DFT results

Compound	Symmetry	System	Functional	Result	measured
ordered Sr₀.₅Ca₀.₅Cd₂Sb₂(010) surface	C2/m, #12	film thickness 7.0 Å	PBEsol	average nearest-neighbor distance 2.903 Å; extent of the slab's atomic coordinates along the surface normal 5.158 Å; min. internuclear distance 2.810 Å	-
MgFeF₄	Cmmm, #65	-	PBEsol	lowest zone-centre optic mode frequency (negative when imaginary) -75.87 cm-1	-
ferroelectric LiTaO3	R3c	(11-20) surface, 7.7 Å film	r2SCAN+D3(BJ)	surface formation energy 1.77 J m⁻²	-
4H-tin disulfide	P6₃mc, #186	2D sheet, 1-layer slab	PBEsol+D3(BJ)	CBM depth below vacuum 5.16 eV	SnS2 (P-3m1): electron affinity = 4.2 eV